Computed values

RPBE predicts that F at the (11-23)[1-100] symmetric tilt boundary in hexagonal close-packed Ru (areal solute density 1.21 atoms/nm²) (remark: the same calculation in r2SCAN missed its lab check) has an impurity segregation energy at its preferred segregation site, relative to its preferred site in bulk ruthenium (negative if bound) of -1.96 eV. r2SCAN ΔSCF on r2SCAN+rVV10 geometries predicts that a surface O atom (bonded to 2 Hf, and to Zr of the adsorbate; 1.4 Å below the adsorbate-free surface's top heavy atom) beside the adsorbed product of the step O-H* + Zr(NMe2)4 → O-Zr(NMe2)3* + HNMe2 on amorphous HfO2 with 6.7 OH per nm² (coverage 0.84 per nm²) (remark: its lab check passed, but had no case like this; one small patch, and a learned potential made the glass; the product may have lower forms) has a binding energy Eb of the oxygen 1s level with respect to the vacuum level of the surface without adsorbates (calibrated to one measured line) of 534.40 eV, an O 1s CLS relative to the substrate component of 0.05 eV, an initial-state part of BE(O 1s) − BE(substrate O 1s) of 0.00 eV and a final-state component of the O 1s CLS (referenced to the substrate line) of 0.05 eV. DLPNO-CCSD(T)/CBS//B3LYP-D4 plus ωB97M-V/SMD solvation predicts that Si–N bond cleavage in Si(NH₂)₃-NH₂ (silicon nitride cluster model) via acid hydrolysis with aqueous H₃O⁺ (1 extra explicit H2O, 1 M etchant, associative mechanism) (remark: this method missed its lab check; with so few waters the separated reactants lie too high, so the etchant seems too reactive) has a Gibbs free energy of the reactant complex relative to the separated reactants at 25 °C of -51.0 kJ mol⁻¹, a relative Gibbs energy of TS1 (Si-O formation, 25 °C, separated reactants taken as zero) of -25.9 kJ mol⁻¹, a free energy of intermediate 1 (adduct) at 25 °C with respect to the separated reactants of -33.3 kJ mol⁻¹, a Gibbs free energy of TS2 (2 H transfers) relative to the separated reactants at 25 °C of -15.1 kJ mol⁻¹, a G(INT2, adduct) − G(separated reactants) at 25 °C of -118.3 kJ mol⁻¹ and a Gibbs free energy of TS3 (Si-N bond cleavage) relative to the separated reactants at 25 °C of -80.6 kJ mol⁻¹. r2SCAN+rVV10 predicts that NH₂ on OH/H-terminated GaAs(110), one OH per top Ga and one H per top As (adsorbed as the whole molecule, 0.74 per square nanometre) (remark: the surface is metastable, as it has a lower form; at best metastable, as a reacted form is lower in r2SCAN+rVV10; a bond of the surface opens) has a substrate deformation energy E_def,sub of 1.38 eV, a deformation energy of the adsorbate of 0.03 eV, an interaction term of the adsorption energy, with adsorbate and surface in their deformed geometries of -2.51 eV, an E_ads,nl (nonlocal dispersion part of the adsorption energy) of -0.15 eV, a ZPE change on adsorption of 0.20 eV and a highest-frequency harmonic mode of the adsorbate of 3534 cm-1. TASK predicts that Si replacing C near the interface between nitrided SiO₂ and the 4H-SiC(11-20) substrate (3.8 Å inside the 4H-SiC as measured from interface 2, site with 4 bonds to Si) (remark: one site in one model; the same calculation in HSE06 missed its lab check) has an effective U for charge state +1 of 0.66 eV. rev-vdW-DF2 gives a single Hf-for-Ti substitution 4.6 Å deep in the Si/Ti-terminated C54-TiSi₂(131) slab (lattice constants ordered a < b < c) (remark: this method missed its lab check on pure metals) a substitution energy of Hf for Ti relative to bulk Hf and bulk Ti of 0.33 eV. r2SCAN+rVV10 gives an MFM capacitor at V = 0 (film: Pca21 HfO₂ (001), both electrodes: W (110)) (8 cation planes thick, bcc W strained to fit the film, abrupt single-domain model, polarization counted from cubic fluorite, with 1/2 H added for each outermost cation at its top interface, polarized toward the top interface) (remark: not checked against measurements) a change in the top electron barrier on going from the stoichiometric to the off-stoichiometric interface of -0.17 eV. r2SCAN with semicore states predicts that an O atom (bonded to 3 In and 1 Zn at 2.01 to 2.28 Å) in amorphous In-Zn-O with In:Zn = 5:1 (pristine, quenched model 6) (remark: such values missed their lab check; a learned potential made the glass) has a ¹⁷O quadrupolar coupling constant C_Q of -1.76 MHz. DFT (r2SCAN) predicts that a pair made of a Mg atom occupying a Si lattice site and a B atom occupying a C lattice site in 4H-carborundum (on a hexagonal Si lattice site and a quasi-cubic C lattice site, total spin moment 1 μB in the 0 charge state and 0 μB in the -1 charge state) (remark: one charge is never the lowest (negative U); such values missed their lab check) has a relaxation energy in charge state 0, from the equilibrium geometry of charge state -1 of 0.18 eV, a Huang-Rhys parameter for charge state 0, from the relaxed geometry of charge state -1 of 2.6, an effective phonon energy at charge 0, 0/-1 configuration coordinate of 51 meV, a relaxation energy in charge state -1, from the equilibrium geometry of charge state 0 of 0.25 eV, a Huang-Rhys parameter for charge state -1, from the relaxed geometry of charge state 0 of 3.3 and an effective phonon energy at charge -1, 0/-1 configuration coordinate of 62 meV. HSE06 on r2SCAN+rVV10 geometries gives antipolar orthorhombic (Pbca) ZrO₂ doped with 3.12 cat.% Be, charge-compensated by oxygen vacancies on 1.56% of the O sites (in-plane cell vectors of the polar phase's (001) plane scaled by -2% biaxial strain, own orientation of lowest energy, one special quasi-random Zr₃₁BeO₆₃ cell) (remark: not checked against measurements) a HOMO energy relative to the polar Pca2_1 film, anion-aligned of -0.07 eV and a CBM position referenced to the CBM of the polar Pca21 film, using anion alignment of 0.05 eV. hybrid DFT (HSE06) gives N on O's site next to a vacancy of O in HfSiO4 [I41/amd] (in its lowest form at each charge) (remark: the supercell may bias an open shell's anisotropy; not checked against measurements) a change in formation energy per unit tensile biaxial strain in the (001) plane for charge state +2 with the Fermi level at the valence band maximum of -110 meV/%, a strain sensitivity of the defect formation energy under [100] uniaxial tensile stress, signed minimum over orientations (q = +2, Fermi level at VBM) of -171 meV/% and a formation energy change per unit tensile strain under [100] uniaxial stress, highest value over orientations, q = +2, EF at the valence band maximum of 66 meV/%. r2SCAN ΔSCF gives a pair made of an Y atom occupying a Zr lattice site and a Nb atom occupying a Zr lattice site in baddeleyite (zirconium oxide) (charge 0, atom: Y with 7 O at 2.16 to 2.33 Å, part of the defect) (remark: such values missed their lab check, which had only other elements) an Y 3d binding energy minus that of yttrium substituting for zirconium in charge state -1 of 0.28 eV, an Y 3d initial-state CLS vs. Y_Zr (q = -1) of 0.29 eV and a final-state screening term in ΔEB(Y 3d) relative to Y_Zr(q = -1) of -0.01 eV. PBEsol on rescaled RPBE geometries predicts that vacancy-trapped sulfur in cobalt metal [Fm-3m] (ferromagnetic state, S–Co coordination number 12, including the cost of creating the vacancy, S from gaseous S₂) (remark: not checked against measurements) has an E_sol (no ZPE) of -0.60 eV. r2SCAN+rVV10 gives the reaction C2H4(g) → C2H4* (addition to dangling bonds; one C atom bonds to each site) at the two atoms of the upper terrace's last dimer (bare Si and bare Si) on otherwise H-covered Si(001)-2×1 with rebonded SB steps (4.73 nm² cell) (remark: this method missed its lab check on barriers) an activation barrier relative to the adsorbed state of 0.01 eV, a transition state energy with respect to the isolated reactants of -0.49 eV and a reverse activation barrier Ea(rev) of 1.88 eV. HISS gives indium on the aluminum site near the interface of a-Al₂O₃ on a-InGa₃Zn₂O₈ (0.0 Å into the amorphous InGa3Zn2O8 from interface 2, at a site bonded to 4 O, Fermi level at the VBM of amorphous InGa3Zn2O8, against tetragonal In and fcc Al) (remark: one site in one model; not converged with the cell's size; a hybrid's energy for a metal is a doubtful reference; not checked against measurements) a formation energy of the defect with charge q = +2 of 1.22 eV. ωB97X-D3(BJ) gives gaseous Ir(SiH3)2(hfac)(CO)2 (hfac: hexafluoroacetylacetonate) a μ of 1.91 D. HSE06 on r2SCAN geometries gives a Ga atom (with a share of the trapped electrons; neighbours O at 1.82, 1.88 and 1.94 Å; nearest metal Ga at 2.48 Å; 1.45 Å from the defect) at an O vacancy (charge 0; the missing O was bonded to 3 Ga; nearest metals Ga at 1.5 Å, Ga at 1.5 Å, Ga at 3.4 Å, Ga at 3.7 Å and Ga at 3.7 Å) in amorphous In-Ga-O with In:Ga = 1:5 (remark: such values missed their lab check; a learned potential made the glass; includes a lasting rearrangement of the glass) a C_Q(⁷¹Ga) of 24.4 MHz and a quadrupolar asymmetry parameter ηQ of 0.23. hybrid DFT (HSE06) gives a pair made of a Cu interstitial defect and a Ge atom occupying a Si lattice site in α-quartz silicon dioxide (charge 0, spin 1/2, about C1 symmetry, nucleus: O with 1 Si at 1.60 Å and 1 Ge at 1.77 Å, 3.44 Å from the atom with the most spin) (remark: this charge is never the stable one) a ¹⁷O hyperfine coupling (Axx + Ayy + Azz)/3 of -26.3 MHz, a uniaxial hyperfine constant b of the oxygen-17 nucleus (A∥ = a + 2b) of -6.73 MHz, a quadrupolar coupling constant χ of oxygen-17 of -6.02 MHz, an electric field gradient asymmetry parameter of 0.47, a spin density integrated over the atom's Voronoi cell of 0.038 electrons and a s contribution to the site's PAW-sphere spin magnetisation of 0.003 electrons. RPBE//rev-vdW-DF2 gives the MoSi₂(10-11) surface reaction CHCHCHC* → CCHCHC* + H* (hexagonal crystal structure, Si-terminated slab) (remark: not checked against measurements) a ΔE_rxn (species adsorbed separately) of 0.33 eV. ωB97X-V predicts that the transition state of the gas-phase ligand exchange WH(O)F3 + SiH4 → WH2(O)F2 + SiH3F (singlet path) has a magnitude of the imaginary vibrational frequency of 189 cm-1, a length of the extra tungsten-silicon bond connecting the two reaction partners of 3.00 Å, a W-Si Mayer bond order (extra bond between the reactants) of 0.22 and a sum of Hirshfeld atomic charges Σq over the fragment from reactant 1 of -0.07 e. PBE0-D3(BJ)/SMD//B3LYP-D4 gives Si-H bond cleavage in SiH(GeH₃)(OH)-H (SiGe cluster model) by aqueous OH⁻ (3 additional explicit H₂O, etchant at 1 mol L⁻¹, associative reaction path) (remark: this method missed its lab check; the change with temperature is unreliable) a log10 k (Eyring, per bond, k in s⁻¹, 80 °C, 1 M etchant) of 3.7. r2SCAN + T-matrix and Boltzmann transport predicts that a Si atom occupying a Se lattice site in zinc-blende ZnSe (neutral charge state, spin moment 2 μB, defect density 1×10²⁰ cm⁻³) (remark: this method missed its lab check; leaves out scattering by the defect's spin or reorientation; rough, as its electronic state depends on the k-points) has a lattice thermal conductivity at room temperature with a boundary scattering length of 20 nm of 3.25 W/mK, a lattice thermal conductivity at room temperature with a boundary scattering length of 100 nm of 5.29 W/mK and a lattice thermal conductivity at room temperature with a boundary scattering length of 1000 nm of 7.16 W/mK. r2SCAN-D4//ωB97X-D3(BJ) gives the product complex of the gas-phase oxygen transfer Rh(EtCp) + N2O → RhO(EtCp) + N2 (triplet) (remark: not checked against measurements) a relative enthalpy ΔH at 298 K (isolated reactants taken as zero) of -285.0 kJ mol⁻¹. LDA + Kubo-Greenwood on PBEsol geometries gives randomly located aluminum vacancy defects (V_Al) in trinickel aluminide [Pm-3m] (23% of Al sites or 5.8 defects per 100 total sites, initial magnetic moments parallel, no phonons, isotropic average) (remark: spin-orbit coupling, which is left out, would probably raise it; any ferromagnetism of this host is weak, and may not be real) a spin-up residual resistivity (spin parallel to the initial moments) of 55 micro-ohm cm and a spin-resolved residual resistivity for spin opposite to the starting magnetization of 56 micro-ohm cm. a mean-field microkinetic model on rev-vdW-DF2 (worse than guessing on published processes) gives thermal ALD of NiAl on Al/Ni-terminated NiAl(110) from Ni(CO)4, then AlI3, then H2 (doses: 10 Pa for 2 s then 100 Pa for 10 s then 100 Pa for 10 s, with 5 s purges) (remark: this model missed its lab check; growth from the precursor alone may be false; the model has no sink for the precursor's carbon, so any that stays limits growth; unlimited, CVD-like growth from an endless supply of gas, off the film's composition, with solid Al2O3 favoured) a net Al atom uptake per ALD cycle at 400 °C of 160 atoms/nm² and a net Ni atom uptake per ALD cycle at 400 °C of 160000 atoms/nm². rev-vdW-DF2 gives an ordered monolayer of the amine C4H11N (R-NH2 → RNH2*, R = butyl) on (110) face of bare tantalum (packing density 4.35 molecules/nm², 1 per supercell) (remark: not checked against measurements) a ΔE_rxn per molecule (vs uncoated surface + gas, negative if favourable) of -1.27 eV, a monolayer formation energy per unit area from the uncoated surface and the gas (negative if favourable) of -5.5 eV/nm² and a work function of the unfunctionalized surface of 5.03 eV. RPBE on rescaled r2SCAN geometries gives an unsupported Ø 0.45 nm nanowire with [0001] axial orientation, made of Al₃Ir [P6₃/mmc] (longitudinal transport at 300 K, one 8-atom Al₆Ir₂ unit per period) (remark: not checked against measurements; partly reconstructed from the ideal cut; run without spin, though it may be magnetic) a ballistic Landauer conductance of 2.26 G₀, a ballistic electrical conductance divided by cross-section area of 1.08 ×10¹⁵ S/m², a (G_bal/A)/(G_bal/A)_bulk of 2.88 and a σ/σ_bulk (same constant τ) of 3.48. transition-state theory on HSE06//r2SCAN+rVV10 with r2SCAN+rVV10's prefactor predicts that a single Os adatom on monolayer WSe2 (remark: the same calculation in r2SCAN+rVV10 missed its lab check on barriers; the adatom is metastable, as it's lower once it enters or rearranges the surface; assumes that the spin changes freely along the path) has an adatom hop rate per path along the easy diffusion direction at 25 °C of 0.0065 s⁻¹, an adatom hop rate per path along the easy diffusion direction at 100 °C of 8.7 s⁻¹, an adatom hop rate per path along the easy diffusion direction at 250 °C of 32000 s⁻¹ and an adatom hop rate per path along the easy diffusion direction at 400 °C of 3e+06 s⁻¹. DFT (PBEsol) gives diffusion of tin in bulk iridium (remark: the same calculation in r2SCAN missed its lab check) an Em of the Sn–vacancy complex on Ir sites of 2.80 eV. DFT (r2SCAN) predicts that a Zn atom (bonded to 3 O; 3.94 Å from the defect) at an O vacancy holding one H (charge +1; as H on metal; the missing O was bonded to 1 In and 3 Zn; nearest metals Zn at 1.8 Å, In at 2.1 Å, Zn at 2.5 Å, Zn at 2.6 Å and Zn at 2.9 Å) in amorphous In-Zn oxide (In:Zn = 1:3) (remark: not checked against measurements; a learned potential made the glass; without the cell's charged background, about 0.2 eV higher per unit of positive charge; with the core hole its sign may differ) has an initial-state contribution to the Zn 1s binding energy shift from the average over Zn atoms in the defect-free film of 1.04 eV and a Zn 1s BE shift (initial state only, same atom, defective minus pristine) of 0.12 eV. HSE06 ΔSCF on r2SCAN+rVV10 geometries predicts that a C atom (in C5H16NSi, which has no bond to the surface; bonded to 3 H and Si; C-Si 1.85 Å; one of 2 alike) of reacted SiMe3(NMe2) (turned into C5H16NSi (with H from the slab, with no bond to the surface)) on GaN(0001), with OH on three in four of the top Ga atoms and H2O on the rest (coverage 0.95 per nm²) (remark: not checked against measurements; the slab has an unscreened polarization field; the surface is metastable, as it has a lower form; other products may be lower) has a XPS chemical shift of C 1s with respect to C bonded to 3 H and one Si in gaseous (dimethylamino)trimethylsilane of 0.38 eV. r2SCAN molecular dynamics gives the recoil ejection of WO2 from the surface of clean W(110) surface after addition of 4.7 O/nm² (WO₂ kicked as a unit along the outward surface normal, shared ligands included, bound by 10 W-W and 4 O-W bonds, W 1.15 Å below the topmost atom, 0.85 nm² supercell, T = 0 K, one 14.04 eV recoil trajectory) a potential energy change at 15.47 fs of 2.30 eV, a potential energy change at 34.3 fs of 3.95 eV, a potential energy change at 54.7 fs of 5.36 eV, a potential energy change at 75.7 fs of 7.08 eV, a potential energy change at 99.7 fs of 9.36 eV and a potential energy change at 137.82 fs of 11.30 eV.